Simulation summary

Formula & Symmetry & Case & Method & Remark & Result \\
\hline
orthorhombic RaTaNbSe$_4$ & Pbcm & - & HSE06 & - & magnetization M 0.00 μB/atom \\
monoclinic Ba$_5$B$_4$O$_{10}$F$_2$ & C2/c & - & DD-r2SCANH with spin-orbit coupling & - & computed band gap 8.24 eV \\
Sn3Ge4Si & Pmn21 & - & r2SCAN+rVV10 & - & V/N 26.3 A^3/atom \\
rhombohedral NaTlCl$_2$ & R-3m & - & r2SCAN+rVV10 & - & rigidity modulus 12 GPa; modulus of elasticity in tension 31 GPa \\
CaAlAsO4 & Ccc2 & - & r2SCAN, of the electrons alone, at long wavelengths & - & birefringence Δn 0.042; index of refraction 1.773 \\
(0001) rhombohedral Os$_3$H surface & R-3c & - & r²SCAN & - & surface energy γ 1.47 J/m² \\
orthorhombic CuInSeS & I2$_1$2$_1$2$_1$ & - & HSE06 & - & κ$_{lat}$ (a axis, 300 K, HSE06 BTE) 5.77 W/(m K); lattice thermal conductivity along the b axis at room temperature from the Boltzmann transport equation with HSE06 5.46 W/(m K); lattice part of the thermal conductivity parallel to c at room temperature (Boltzmann transport theory, HSE06 hybrid DFT) 5.54 W/(m K); MFP below which phonons contribute 50% of κ$_{lat}$ at room temperature (HSE06, BTE) 191.5 nm; directionally averaged lattice thermal conductivity κ$_L$ of the isotopically pure crystal at room temperature from the HSE06 phonon BTE 5.61 W/(m K); relative contribution of four-phonon processes to the scattering of heat-carrying modes at room temperature, from the Boltzmann transport equation with HSE06 17.5 % \\
Ni3PtAl4 & P4/mmm & - & r²SCAN & - & bulk resistivity at room temperature 11.4 μΩ-cm \\
KAlTi7O16 & Pm & (001) surface & r²SCAN & may be polar & surface energy γ 0.33 J/m² \\
orthorhombic Er$_{15}$Ga$_2$Si$_{14}$ & Imm2 & - & r2SCAN+rVV10 & - & mass per unit volume 7.90 g cm⁻³; E$_{compound}$ − E$_{competing}$ phases 13 meV per atom; density of states at the Fermi energy 0.45 per eV per atom \\
hexagonal MoSeS & P-6m2 & temperature: 300 & r2SCAN+D4 & - & highest directional κ$_L$ at room temperature (r2SCAN+vdW) 69.4 W/(m K); isotropic average of the lattice thermal conductivity tensor at room temperature without isotopic disorder (phonon Boltzmann equation, r2SCAN meta-GGA) 53.42 W/(m K); 4-phonon to total scattering rate ratio for heat-carrying modes (phonon BTE, r2SCAN, 300 K) 2.0 %; mean free path above which phonons carry half of the heat at room temperature (Boltzmann transport, r²SCAN) 143.4 nm; aa component of the lattice thermal conductivity tensor at room temperature (BTE with r2SCAN force constants) 69.41 W/(m K); lattice thermal conductivity along the b axis at room temperature (BTE, r2SCAN) 69.41 W/(m K) \\
monoclinic Cu$_2$CdP$_8$ & P2$_1$/c & temperature: 300, carriers: holes, doping: 19 & AMSET, without screening, in r2SCAN with spin-orbit coupling & - & hole mobility at room temperature (AMSET) 42 cm2/V·s; Seebeck coefficient calculated with AMSET at room temperature and a hole concentration of 10¹⁹ cm⁻³ 350 μV/K; p-type PF_max (AMSET, 300 K) 16.0 μW/(cm K²) \\